Simulation summary

Sr2SbBr (space group R-3m) by r2SCAN+rVV10 -> static dielectric constant κ 12
B3 BeTe by r2SCAN meta-GGA -> static dielectric constant κ 8